Simulation summary

| Compound | Space group | Case | Method | Computed smallest direct gap [eV] |
|---|---|---|---|---|
| PtSiS | Pca21, #29 | under 5 GPa pressure | r2SCAN0 | 3.308 |
| KMg4Sb3 | P4/mmm | at 2 GPa | r2SCAN meta-GGA | 1.216 |
| Sc2InGaO6 | P-3m1, #164 | - | GW (G0W0@PBEsol) | 3.568 |
| CuAgAl2C2O2Cl8 | P1, #1 | uniaxial strain ∥ [010]: +1.5%, transverse dimensions constant | vdW-DF3-opt2 | 3.601 |
| InAl3P2Sb2 | Cm, #8 | +0.75% shear, axes [010] and [001] | DFT (PBEsol) | 0.655 |
| Ga7NP6 | I-4m2, #119 | - | DD-r2SCANH+SOC | 1.730 |
| NbRhSn | F-43m, #216 | uniaxial strain ε = +1.5% along [111] | OFR2 | 0.964 |
| RbPBr6 | C2/m, #12 | +3% biaxial strain parallel to (001) | r2SCAN meta-GGA | 0.778 |